Relaxed structures from a DFT study of Li on Ga's site next to interstitial F in GaN (P63mc)

They can include metastable forms and reference structures, such as a clean host or a free molecule. Learned potentials proposed many of the starting structures, and made any amorphous part.

A periodic cell (FGa77LiN78, charge +1), relaxed in HSE06:
157
Lattice="11.1438 -2.7574 5.1846 -1.592 -8.2721 10.3692 6.3679 -5.5148 -10.3692" pbc="T T T"
N 7.968 -6.427 -8.428
Ga 6.373 -7.336 -7.808
N 6.374 -7.332 -5.851
N 9.553 -7.355 -5.826
N 12.741 -7.351 -5.826
N 4.781 -4.598 -5.822
Ga 6.406 -9.175 -5.313
Ga 4.782 -6.432 -5.191
Ga 7.97 -6.427 -5.191
Ga 11.147 -6.438 -5.186
N 6.617 -9.055 -3.359
N 9.572 -9.191 -3.231
N 12.739 -9.188 -3.237
N 15.925 -9.179 -3.248
N 4.782 -6.444 -3.229
N 7.975 -6.421 -3.234
N 11.148 -6.435 -3.233
N 3.192 -3.69 -3.226
N 6.371 -3.682 -3.228
Ga 8.017 -10.146 -2.572
Ga 11.162 -10.114 -2.591
Ga 14.335 -10.094 -2.619
Ga 9.561 -7.351 -2.591
Ga 12.737 -7.352 -2.593
Ga 6.383 -7.299 -2.566
Ga 15.918 -7.349 -2.59
Ga 4.782 -4.592 -2.588
Ga 7.969 -4.584 -2.589
F 4.779 -9.707 -1.756
N 6.371 -12.867 -0.651
N 14.331 -10.089 -0.663
N 7.961 -10.109 -0.629
N 11.151 -10.114 -0.636
N 3.185 -7.353 -0.629
N 6.374 -7.355 -0.625
N 9.554 -7.356 -0.637
N 12.738 -7.351 -0.639
N 4.78 -4.607 -0.636
N 7.958 -4.601 -0.64
N 11.145 -4.597 -0.639
N 3.192 -1.843 -0.64
N 4.778 -10.058 -0.339
Ga 14.295 -11.934 -0.13
Ga 4.776 -12.027 0.006
Ga 7.957 -11.957 0.004
Ga 11.134 -11.954 -0.005
Ga 9.571 -9.189 0.006
Ga 12.736 -9.183 -0.003
Ga 4.779 -6.433 0.021
Ga 7.975 -6.423 0.011
Ga 11.147 -6.432 0.001
Ga 14.331 -6.441 0.007
Ga 3.191 -3.677 -0.004
Ga 6.369 -3.68 0.002
Ga 9.549 -3.686 0.005
Ga 1.602 -0.926 -0.015
Ga 6.471 -9.134 0.107
Li 15.922 -12.975 1.75
N 14.084 -11.812 1.824
N 1.599 -6.437 1.945
N 3.191 -3.676 1.947
N 9.554 -14.71 1.952
N 4.776 -11.938 1.95
N 7.956 -11.945 1.955
N 11.127 -11.949 1.952
N 3.167 -9.183 2.015
N 6.386 -9.184 2.02
N 9.554 -9.192 1.958
N 12.727 -9.177 1.954
N 4.778 -6.44 1.968
N 7.958 -6.442 1.961
N 11.14 -6.435 1.954
N 6.367 -3.684 1.954
N 9.536 -3.701 1.954
Ga 6.37 -12.866 2.592
Ga 9.538 -12.877 2.59
Ga 12.683 -12.906 2.607
Ga 4.776 -10.107 2.62
Ga 7.98 -10.118 2.622
Ga 11.143 -10.11 2.594
Ga 14.322 -10.054 2.615
Ga 9.554 -7.352 2.598
Ga 3.183 -7.338 2.624
Ga 6.373 -7.337 2.628
Ga 12.731 -7.336 2.594
Ga 1.607 -4.6 2.567
Ga 4.779 -4.594 2.593
Ga 7.958 -4.602 2.595
Ga 11.144 -4.592 2.584
Ga 3.186 -1.839 2.587
Ga 6.369 -1.848 2.588
N 14.326 -15.622 4.53
N 6.369 -12.865 4.543
N 9.551 -12.874 4.541
N 12.741 -12.868 4.55
N 11.147 -10.114 4.548
N 12.736 -7.348 4.548
N 1.617 -4.608 4.52
N 4.781 -4.596 4.545
N 11.147 -4.595 4.544
N 1.596 -10.122 4.561
N 4.778 -10.114 4.558
N 7.97 -10.114 4.564
N 3.189 -7.352 4.565
N 9.555 -7.354 4.553
N 6.372 -7.349 4.571
N 7.96 -4.6 4.551
Ga 12.739 -14.714 5.188
Ga 4.779 -11.952 5.19
Ga 7.962 -11.955 5.186
Ga 11.128 -11.953 5.184
Ga 3.184 -9.195 5.192
Ga 6.371 -9.195 5.185
Ga 9.557 -9.19 5.192
Ga 12.728 -9.178 5.183
Ga 1.592 -6.441 5.186
Ga 4.776 -6.429 5.194
Ga 7.967 -6.434 5.195
Ga 11.143 -6.43 5.185
Ga 3.197 -3.677 5.18
Ga 6.37 -3.675 5.179
Ga 9.551 -3.678 5.166
Ga 14.228 -11.891 5.287
N 12.738 -14.705 7.139
N 7.966 -11.955 7.132
N 11.145 -11.959 7.132
N 3.189 -9.198 7.142
N 6.367 -9.199 7.132
N 9.558 -9.195 7.147
N 1.593 -6.441 7.14
N 4.772 -6.433 7.143
N 11.144 -6.434 7.15
N 7.966 -6.436 7.157
Ga 9.552 -12.87 7.779
Ga 12.72 -12.878 7.805
Ga 1.599 -10.12 7.776
Ga 4.778 -10.115 7.778
Ga 7.956 -10.119 7.761
Ga 11.156 -10.122 7.764
Ga -0.026 -7.357 7.75
Ga 3.182 -7.364 7.776
Ga 6.357 -7.364 7.752
Ga 9.557 -7.364 7.778
N 4.774 -10.116 9.73
N 7.939 -10.132 9.7
N 11.172 -10.134 9.703
N 3.178 -7.354 9.731
N 6.348 -7.366 9.706
N 9.556 -7.371 9.781
Ga 9.555 -9.293 10.345
Ga 11.149 -11.962 10.38
Ga 3.186 -9.196 10.368
Ga 6.368 -9.203 10.361
N 9.554 -9.322 12.241
N 11.161 -11.975 12.327
N 6.367 -9.199 12.317
Ga 7.987 -10.112 12.931

A periodic cell (FGa77LiN78, charge -1), relaxed in HSE06:
157
Lattice="11.1438 -2.7574 5.1846 -1.592 -8.2721 10.3692 6.3679 -5.5148 -10.3692" pbc="T T T"
N 7.968 -6.429 -8.433
Ga 6.369 -7.341 -7.806
N 6.371 -7.321 -5.874
N 9.549 -7.356 -5.826
N 12.737 -7.35 -5.827
N 4.771 -4.596 -5.811
Ga 6.409 -9.168 -5.239
Ga 4.779 -6.445 -5.186
Ga 7.954 -6.44 -5.174
Ga 11.14 -6.439 -5.186
N 6.52 -9.106 -3.381
N 15.919 -9.184 -3.256
N 9.583 -9.196 -3.228
N 12.742 -9.189 -3.241
N 4.782 -6.44 -3.233
N 7.97 -6.408 -3.224
N 11.146 -6.433 -3.232
N 3.192 -3.681 -3.226
N 6.368 -3.674 -3.225
Ga 7.923 -10.082 -2.625
Ga 11.153 -10.109 -2.592
Ga 14.333 -10.105 -2.609
Ga 6.374 -7.403 -2.624
Ga 9.545 -7.358 -2.603
Ga 12.733 -7.355 -2.596
Ga 15.905 -7.363 -2.572
Ga 4.78 -4.614 -2.597
Ga 7.963 -4.59 -2.591
F 5.068 -9.943 -1.604
N 14.329 -10.088 -0.672
N 6.361 -12.862 -0.644
N 7.95 -10.1 -0.634
N 11.152 -10.113 -0.637
N 3.188 -7.362 -0.647
N 6.371 -7.37 -0.634
N 9.552 -7.353 -0.64
N 12.734 -7.349 -0.641
N 4.779 -4.607 -0.64
N 7.957 -4.593 -0.637
N 11.144 -4.591 -0.639
N 3.19 -1.84 -0.644
N 4.78 -10.108 -0.209
Ga 11.143 -11.954 0.002
Ga 7.951 -11.941 -0.004
Ga 14.294 -11.931 -0.023
Ga 9.563 -9.195 -0.008
Ga 12.744 -9.191 0.004
Ga 4.78 -6.446 -0.006
Ga 7.96 -6.428 -0.009
Ga 11.143 -6.43 -0.004
Ga 14.325 -6.438 0.01
Ga 3.191 -3.678 -0.013
Ga 6.365 -3.676 -0.003
Ga 1.601 -0.92 -0.019
Ga 4.77 -12.048 0.069
Ga 6.474 -9.132 0.141
Li 15.906 -12.875 1.884
N 14.21 -11.889 1.859
N 1.599 -6.439 1.928
N 11.14 -6.427 1.95
N 3.189 -3.675 1.937
N 9.546 -14.71 1.952
N 4.771 -11.964 2.006
N 11.114 -11.955 1.953
N 7.948 -11.945 1.958
N 3.17 -9.187 2.006
N 9.555 -9.191 1.952
N 12.732 -9.168 1.954
N 4.776 -6.439 1.957
N 7.955 -6.438 1.951
N 6.361 -3.678 1.951
N 9.533 -3.693 1.952
N 6.394 -9.178 2.058
Ga 6.375 -12.877 2.613
Ga 9.544 -12.872 2.586
Ga 12.764 -12.851 2.557
Ga 14.333 -10.155 2.557
Ga 4.776 -10.112 2.625
Ga 7.988 -10.12 2.628
Ga 11.157 -10.115 2.575
Ga 9.554 -7.351 2.583
Ga 3.181 -7.34 2.611
Ga 6.371 -7.329 2.629
Ga 12.734 -7.346 2.584
Ga 1.599 -4.6 2.563
Ga 4.773 -4.593 2.587
Ga 7.956 -4.596 2.583
Ga 11.143 -4.581 2.576
Ga 3.182 -1.842 2.588
Ga 6.373 -1.833 2.584
N 14.326 -15.621 4.535
N 9.546 -12.874 4.542
N 12.734 -12.867 4.539
N 11.147 -10.113 4.536
N 9.553 -7.352 4.538
N 12.737 -7.347 4.54
N 1.62 -4.61 4.495
N 4.778 -4.593 4.54
N 7.955 -4.598 4.539
N 11.145 -4.591 4.536
N 6.372 -12.867 4.558
N 1.59 -10.115 4.559
N 4.775 -10.112 4.566
N 7.972 -10.115 4.569
N 3.187 -7.35 4.556
N 6.368 -7.343 4.57
Ga 12.737 -14.704 5.177
Ga 4.774 -11.955 5.193
Ga 7.962 -11.956 5.195
Ga 11.135 -11.955 5.17
Ga 3.18 -9.188 5.192
Ga 6.371 -9.191 5.184
Ga 9.563 -9.187 5.186
Ga 12.74 -9.188 5.161
Ga 1.585 -6.426 5.183
Ga 4.771 -6.425 5.194
Ga 7.966 -6.431 5.189
Ga 11.144 -6.429 5.174
Ga 3.179 -3.682 5.19
Ga 6.366 -3.674 5.177
Ga 9.545 -3.677 5.162
Ga 14.239 -11.903 5.253
N 12.736 -14.705 7.138
N 11.144 -11.955 7.126
N 7.965 -11.946 7.139
N 3.188 -9.186 7.142
N 6.367 -9.194 7.128
N 9.559 -9.188 7.133
N 1.591 -6.429 7.136
N 4.773 -6.432 7.139
N 7.963 -6.434 7.135
N 11.145 -6.431 7.124
Ga -0.037 -7.327 7.745
Ga 9.551 -12.867 7.777
Ga 12.721 -12.875 7.798
Ga 1.597 -10.112 7.771
Ga 4.776 -10.108 7.776
Ga 7.96 -10.108 7.762
Ga 11.153 -10.114 7.759
Ga 6.363 -7.356 7.762
Ga 9.555 -7.351 7.786
Ga 3.172 -7.342 7.775
N 4.771 -10.112 9.729
N 7.942 -10.12 9.697
N 11.165 -10.122 9.696
N 6.346 -7.364 9.697
N 9.552 -7.352 9.729
N 3.173 -7.348 9.731
Ga 9.553 -9.227 10.346
Ga 7.957 -11.941 10.372
Ga 11.143 -11.942 10.378
Ga 3.184 -9.188 10.366
Ga 6.37 -9.189 10.361
N 9.547 -9.321 12.227
N 11.161 -11.963 12.326
N 6.36 -9.194 12.315
Ga 7.989 -10.088 12.924

A periodic cell (FGa77LiN78, charge -2, net moment 1 μB), relaxed in HSE06:
157
Lattice="11.1438 -2.7574 5.1846 -1.592 -8.2721 10.3692 6.3679 -5.5148 -10.3692" pbc="T T T"
N 7.966 -6.432 -8.425
Ga 6.369 -7.345 -7.795
N 6.37 -7.331 -5.857
N 9.551 -7.356 -5.823
N 12.741 -7.347 -5.827
N 4.772 -4.597 -5.809
Ga 6.402 -9.172 -5.206
Ga 4.776 -6.446 -5.184
Ga 7.956 -6.44 -5.173
Ga 11.143 -6.439 -5.185
N 15.924 -9.182 -3.254
N 6.487 -9.132 -3.324
N 9.581 -9.197 -3.228
N 12.74 -9.186 -3.244
N 4.777 -6.441 -3.231
N 7.968 -6.415 -3.224
N 11.145 -6.432 -3.23
N 3.191 -3.683 -3.22
N 6.367 -3.678 -3.223
Ga 7.933 -10.092 -2.62
Ga 11.155 -10.11 -2.591
Ga 14.333 -10.101 -2.618
Ga 6.368 -7.4 -2.62
Ga 9.546 -7.359 -2.601
Ga 12.733 -7.354 -2.593
Ga 15.906 -7.361 -2.57
Ga 4.778 -4.616 -2.593
Ga 7.962 -4.594 -2.59
F 4.495 -9.934 -1.603
N 14.329 -10.081 -0.686
N 6.366 -12.869 -0.641
N 7.963 -10.11 -0.64
N 11.155 -10.115 -0.636
N 3.184 -7.371 -0.638
N 6.367 -7.364 -0.64
N 9.552 -7.355 -0.64
N 12.732 -7.35 -0.639
N 4.777 -4.608 -0.636
N 7.957 -4.597 -0.637
N 11.141 -4.592 -0.637
N 3.191 -1.843 -0.639
N 4.772 -10.108 -0.207
Ga 14.288 -11.927 -0.054
Ga 11.147 -11.957 0.005
Ga 7.956 -11.948 -0.003
Ga 9.566 -9.196 -0.007
Ga 12.746 -9.192 0.006
Ga 4.774 -6.447 -0.004
Ga 7.96 -6.431 -0.008
Ga 11.142 -6.431 -0.002
Ga 14.323 -6.442 0.016
Ga 3.189 -3.68 -0.007
Ga 6.366 -3.679 -0.002
Ga 1.601 -0.925 -0.013
Ga 4.778 -12.05 0.071
Ga 6.459 -9.147 0.076
N 14.179 -11.864 1.805
Li 15.935 -12.876 1.885
N 1.595 -6.433 1.937
N 3.187 -3.676 1.944
N 9.549 -14.71 1.954
N 4.774 -11.962 2.007
N 11.114 -11.955 1.957
N 7.948 -11.949 1.957
N 6.378 -9.188 2.012
N 9.551 -9.192 1.951
N 12.728 -9.164 1.957
N 4.772 -6.438 1.958
N 7.952 -6.44 1.951
N 11.139 -6.426 1.951
N 6.364 -3.675 1.953
N 9.534 -3.69 1.955
N 3.153 -9.176 2.058
Ga 6.375 -12.878 2.614
Ga 9.545 -12.871 2.588
Ga 12.774 -12.841 2.557
Ga 14.325 -10.159 2.559
Ga 4.77 -10.111 2.628
Ga 7.975 -10.118 2.611
Ga 11.154 -10.115 2.577
Ga 9.552 -7.352 2.583
Ga 3.176 -7.326 2.631
Ga 6.366 -7.342 2.613
Ga 12.732 -7.346 2.589
Ga 1.594 -4.595 2.575
Ga 4.775 -4.593 2.588
Ga 7.956 -4.597 2.585
Ga 11.141 -4.583 2.58
Ga 3.184 -1.842 2.591
Ga 6.378 -1.83 2.585
N 14.331 -15.617 4.537
N 9.547 -12.874 4.544
N 12.748 -12.86 4.547
N 11.145 -10.113 4.539
N 9.552 -7.353 4.538
N 12.735 -7.348 4.544
N 1.612 -4.606 4.512
N 4.78 -4.593 4.539
N 7.957 -4.597 4.54
N 11.145 -4.593 4.539
N 6.371 -12.869 4.56
N 1.585 -10.119 4.574
N 4.774 -10.114 4.569
N 7.967 -10.115 4.557
N 3.186 -7.346 4.57
N 6.367 -7.349 4.559
Ga 12.741 -14.699 5.18
Ga 4.774 -11.956 5.196
Ga 7.962 -11.954 5.192
Ga 11.137 -11.955 5.172
Ga 3.179 -9.189 5.196
Ga 6.37 -9.193 5.184
Ga 9.559 -9.189 5.183
Ga 12.738 -9.186 5.167
Ga 1.583 -6.427 5.191
Ga 4.775 -6.425 5.193
Ga 7.964 -6.433 5.184
Ga 11.142 -6.43 5.177
Ga 3.183 -3.682 5.19
Ga 6.367 -3.672 5.175
Ga 9.548 -3.675 5.163
Ga 14.22 -11.889 5.325
N 12.737 -14.703 7.142
N 11.14 -11.955 7.13
N 7.962 -11.947 7.138
N 3.189 -9.189 7.146
N 6.367 -9.197 7.127
N 9.556 -9.189 7.132
N 1.594 -6.435 7.14
N 4.775 -6.431 7.137
N 7.963 -6.434 7.132
N 11.144 -6.43 7.128
Ga -0.031 -7.333 7.75
Ga 9.548 -12.867 7.779
Ga 12.707 -12.877 7.818
Ga 1.598 -10.115 7.776
Ga 4.777 -10.111 7.779
Ga 7.959 -10.109 7.764
Ga 11.15 -10.113 7.762
Ga 6.362 -7.358 7.756
Ga 9.556 -7.352 7.786
Ga 3.177 -7.346 7.777
N 4.773 -10.115 9.731
N 7.943 -10.121 9.7
N 11.165 -10.124 9.699
N 3.177 -7.353 9.732
N 6.341 -7.37 9.686
N 9.555 -7.353 9.731
Ga 9.553 -9.228 10.348
Ga 7.956 -11.943 10.374
Ga 11.14 -11.943 10.385
Ga 3.186 -9.191 10.368
Ga 6.372 -9.188 10.363
N 9.558 -9.32 12.231
N 11.161 -11.967 12.332
N 6.366 -9.188 12.318
Ga 7.994 -10.084 12.927

A periodic cell (FGa77LiN78, charge -1), relaxed in HSE06:
157
Lattice="11.1438 -2.7574 5.1846 -1.592 -8.2721 10.3692 6.3679 -5.5148 -10.3692" pbc="T T T"
N 7.965 -6.422 -8.429
Ga 6.367 -7.334 -7.802
N 6.368 -7.314 -5.87
N 9.546 -7.349 -5.822
N 12.734 -7.343 -5.824
N 4.769 -4.589 -5.807
Ga 6.406 -9.16 -5.236
Ga 9.544 -9.19 -5.176
Ga 4.777 -6.438 -5.182
Ga 7.951 -6.432 -5.17
Ga 11.138 -6.432 -5.183
N 6.517 -9.098 -3.377
N 15.917 -9.176 -3.252
N 9.58 -9.189 -3.224
N 12.74 -9.182 -3.237
N 4.78 -6.433 -3.229
N 7.968 -6.4 -3.22
N 11.143 -6.425 -3.228
N 3.189 -3.673 -3.222
N 6.365 -3.667 -3.221
Ga 7.92 -10.075 -2.621
Ga 11.15 -10.102 -2.588
Ga 14.33 -10.097 -2.605
Ga 6.371 -7.396 -2.62
Ga 9.543 -7.351 -2.599
Ga 15.903 -7.356 -2.568
Ga 12.731 -7.348 -2.592
Ga 4.778 -4.607 -2.593
Ga 7.961 -4.583 -2.587
F 5.065 -9.935 -1.6
N 14.327 -10.081 -0.668
N 6.359 -12.854 -0.641
N 7.948 -10.093 -0.63
N 11.149 -10.106 -0.633
N 3.186 -7.355 -0.643
N 6.368 -7.363 -0.63
N 9.55 -7.346 -0.637
N 12.731 -7.342 -0.638
N 4.776 -4.6 -0.636
N 7.955 -4.586 -0.633
N 11.141 -4.584 -0.635
N 3.188 -1.833 -0.64
N 4.777 -10.101 -0.205
Ga 7.948 -11.934 0
Ga 11.141 -11.947 0.006
Ga 14.291 -11.924 -0.019
Ga 9.56 -9.188 -0.005
Ga 12.742 -9.183 0.008
Ga 4.777 -6.439 -0.002
Ga 7.958 -6.42 -0.005
Ga 11.14 -6.423 0
Ga 14.322 -6.43 0.013
Ga 3.188 -3.671 -0.009
Ga 6.363 -3.669 0.001
Ga 1.598 -0.913 -0.015
Ga 4.768 -12.041 0.073
Ga 6.472 -9.125 0.145
Li 15.903 -12.868 1.888
N 14.207 -11.882 1.863
N 1.597 -6.432 1.932
N 3.186 -3.668 1.941
N 9.544 -14.703 1.955
N 4.768 -11.957 2.01
N 7.945 -11.938 1.962
N 11.111 -11.948 1.957
N 3.168 -9.18 2.01
N 9.552 -9.184 1.955
N 12.73 -9.16 1.958
N 4.774 -6.431 1.96
N 7.952 -6.431 1.955
N 11.138 -6.419 1.953
N 6.359 -3.67 1.955
N 9.53 -3.685 1.956
N 6.392 -9.171 2.062
Ga 6.372 -12.87 2.616
Ga 9.541 -12.864 2.59
Ga 12.761 -12.844 2.561
Ga 4.773 -10.104 2.629
Ga 7.985 -10.112 2.632
Ga 11.154 -10.108 2.579
Ga 14.33 -10.148 2.561
Ga 3.178 -7.333 2.615
Ga 6.368 -7.322 2.633
Ga 9.551 -7.344 2.587
Ga 12.732 -7.339 2.588
Ga 1.596 -4.593 2.567
Ga 4.77 -4.586 2.591
Ga 7.954 -4.589 2.587
Ga 11.14 -4.574 2.58
Ga 3.179 -1.835 2.592
Ga 6.371 -1.826 2.588
N 14.323 -15.614 4.539
N 9.543 -12.867 4.546
N 12.732 -12.86 4.542
N 11.144 -10.106 4.54
N 9.55 -7.344 4.542
N 12.734 -7.34 4.543
N 1.617 -4.603 4.499
N 4.775 -4.586 4.543
N 7.952 -4.591 4.543
N 11.142 -4.584 4.54
N 6.369 -12.86 4.562
N 1.587 -10.108 4.563
N 4.772 -10.105 4.57
N 7.969 -10.107 4.573
N 3.184 -7.343 4.56
N 6.365 -7.336 4.574
Ga 12.735 -14.696 5.181
Ga 4.772 -11.948 5.197
Ga 7.96 -11.948 5.199
Ga 11.132 -11.947 5.174
Ga 3.177 -9.181 5.196
Ga 6.368 -9.184 5.188
Ga 9.561 -9.18 5.19
Ga 12.737 -9.18 5.165
Ga 1.582 -6.419 5.187
Ga 4.768 -6.417 5.198
Ga 7.963 -6.424 5.193
Ga 11.141 -6.422 5.177
Ga 6.363 -3.667 5.181
Ga 9.542 -3.67 5.166
Ga 14.236 -11.896 5.257
N 12.734 -14.698 7.142
N 7.963 -11.939 7.143
N 11.141 -11.948 7.13
N 3.185 -9.179 7.146
N 6.364 -9.186 7.132
N 9.557 -9.181 7.137
N 1.588 -6.422 7.14
N 4.77 -6.424 7.143
N 7.96 -6.426 7.139
N 11.142 -6.424 7.128
Ga -0.039 -7.319 7.748
Ga 9.549 -12.86 7.781
Ga 12.718 -12.867 7.802
Ga 1.595 -10.105 7.775
Ga 4.773 -10.101 7.78
Ga 7.957 -10.101 7.766
Ga 11.151 -10.107 7.763
Ga 3.169 -7.335 7.779
Ga 6.36 -7.348 7.766
Ga 9.552 -7.344 7.79
N 4.768 -10.104 9.733
N 7.939 -10.112 9.701
N 11.162 -10.115 9.7
N 6.343 -7.356 9.701
N 3.17 -7.341 9.735
N 9.55 -7.344 9.733
Ga 9.55 -9.22 10.35
Ga 7.955 -11.934 10.376
Ga 11.141 -11.934 10.382
Ga 3.181 -9.18 10.37
Ga 6.368 -9.182 10.365
N 9.544 -9.314 12.231
N 11.158 -11.956 12.33
N 6.357 -9.187 12.318
Ga 7.986 -10.081 12.928

A periodic cell (FGa77LiN78, charge -3), relaxed in HSE06:
157
Lattice="11.1438 -2.7574 5.1846 -1.592 -8.2721 10.3692 6.3679 -5.5148 -10.3692" pbc="T T T"
N 7.969 -6.451 -8.421
Ga 6.368 -7.352 -7.786
N 6.368 -7.337 -5.858
N 9.548 -7.362 -5.816
N 12.73 -7.355 -5.821
N 4.765 -4.584 -5.824
Ga 6.39 -9.192 -5.187
Ga 9.545 -9.202 -5.168
Ga 7.944 -6.452 -5.151
Ga 4.776 -6.432 -5.194
Ga 11.137 -6.44 -5.176
N 6.606 -9.135 -3.358
N 4.78 -6.368 -3.283
N 9.623 -9.197 -3.222
N 12.753 -9.191 -3.238
N 15.919 -9.199 -3.245
N 7.973 -6.41 -3.212
N 11.147 -6.433 -3.222
N 3.182 -3.662 -3.225
N 6.379 -3.662 -3.236
Li 4.777 -10.06 -2.609
Ga 7.976 -10.107 -2.613
Ga 11.174 -10.117 -2.581
Ga 14.336 -10.116 -2.602
Ga 6.329 -7.424 -2.585
Ga 9.539 -7.361 -2.59
Ga 12.737 -7.356 -2.588
Ga 15.907 -7.366 -2.581
Ga 4.782 -4.595 -2.611
Ga 7.961 -4.597 -2.586
F 4.777 -8.425 -1.89
N 14.332 -10.099 -0.675
N 6.377 -12.895 -0.632
N 7.973 -10.114 -0.639
N 11.16 -10.118 -0.629
N 9.575 -7.352 -0.629
N 12.741 -7.356 -0.635
N 3.113 -7.312 -0.579
N 6.443 -7.312 -0.574
N 4.781 -4.602 -0.646
N 7.977 -4.576 -0.629
N 11.147 -4.589 -0.63
N 3.193 -1.849 -0.64
N 4.777 -10.203 -0.336
Ga 4.776 -11.992 0.037
Ga 11.15 -11.96 0.009
Ga 14.304 -11.953 -0.006
Ga 7.947 -11.946 -0.006
Ga 3.219 -9.202 -0.023
Ga 6.335 -9.202 -0.021
Ga 9.553 -9.198 -0.002
Ga 12.756 -9.205 0.025
Ga 4.777 -6.468 -0.022
Ga 7.991 -6.417 0.022
Ga 11.156 -6.433 0.005
Ga 14.326 -6.433 0.008
Ga 3.192 -3.689 -0.011
Ga 6.368 -3.686 -0.004
Ga 1.601 -0.927 -0.006
N 14.091 -11.894 1.823
N 3.188 -3.684 1.942
N 9.54 -14.717 1.958
N 4.772 -12.014 2.016
N 7.935 -11.957 1.959
N 11.074 -11.958 1.957
N 3.154 -9.183 1.982
N 6.392 -9.183 1.985
N 9.555 -9.192 1.957
N 12.729 -9.165 1.966
N 1.569 -6.431 1.964
N 4.772 -6.439 1.957
N 7.975 -6.425 1.981
N 11.145 -6.422 1.959
N 6.361 -3.685 1.954
N 9.54 -3.679 1.961
Ga 4.773 -10.126 2.513
Ga 6.364 -12.892 2.616
Ga 9.522 -12.873 2.596
Ga 12.719 -12.864 2.567
Ga 14.372 -10.182 2.595
Ga 7.96 -10.113 2.589
Ga 11.16 -10.118 2.581
Ga 3.172 -7.356 2.584
Ga 6.372 -7.356 2.582
Ga 9.561 -7.355 2.592
Ga 12.739 -7.353 2.595
Ga 1.593 -4.599 2.581
Ga 4.773 -4.609 2.587
Ga 7.963 -4.59 2.594
Ga 11.144 -4.578 2.586
Ga 3.18 -1.855 2.599
Ga 6.366 -1.844 2.592
N 12.724 -12.869 4.541
N 4.773 -10.117 4.518
N 7.959 -10.121 4.549
N 11.124 -10.113 4.544
N 3.185 -7.354 4.546
N 6.366 -7.353 4.546
N 9.551 -7.357 4.546
N 1.62 -4.612 4.506
N 4.779 -4.596 4.541
N 7.953 -4.602 4.548
N 11.141 -4.594 4.544
N 14.313 -15.645 4.551
N 6.375 -12.881 4.567
N 9.543 -12.876 4.555
N 1.583 -10.109 4.555
N 12.724 -7.338 4.551
Ga 12.743 -14.698 5.177
Ga 7.957 -11.955 5.197
Ga 11.149 -11.953 5.179
Ga 4.774 -11.948 5.171
Ga 3.19 -9.196 5.166
Ga 6.357 -9.202 5.157
Ga 9.544 -9.198 5.181
Ga 12.707 -9.181 5.197
Ga 1.589 -6.431 5.185
Ga 4.771 -6.434 5.177
Ga 7.956 -6.44 5.177
Ga 11.139 -6.427 5.181
Ga 6.365 -3.677 5.183
Ga 9.544 -3.677 5.176
N 12.73 -14.707 7.139
N 7.966 -11.94 7.148
N 11.134 -11.948 7.139
N 3.194 -9.194 7.13
N 6.369 -9.199 7.114
N 9.548 -9.19 7.13
N 1.608 -6.452 7.136
N 4.779 -6.436 7.129
N 7.959 -6.441 7.124
N 11.142 -6.433 7.127
Ga 9.55 -12.867 7.784
Ga 12.731 -12.864 7.781
Ga 1.596 -10.104 7.773
Ga 4.781 -10.109 7.772
Ga 7.96 -10.103 7.779
Ga 11.134 -10.109 7.787
Ga 3.184 -7.356 7.774
Ga 6.363 -7.365 7.754
Ga 9.553 -7.354 7.782
Ga -0.032 -7.318 7.772
N 4.773 -10.116 9.729
N 7.96 -10.097 9.721
N 11.143 -10.106 9.728
N 3.18 -7.359 9.731
N 6.341 -7.376 9.681
N 9.554 -7.345 9.71
Ga 7.967 -11.923 10.381
Ga 11.143 -11.932 10.385
Ga 3.184 -9.193 10.37
Ga 6.369 -9.189 10.369
Ga 9.552 -9.164 10.421
N 11.157 -11.953 12.332
N 9.551 -9.26 12.305
N 6.347 -9.211 12.32
Ga 7.99 -10.073 12.956
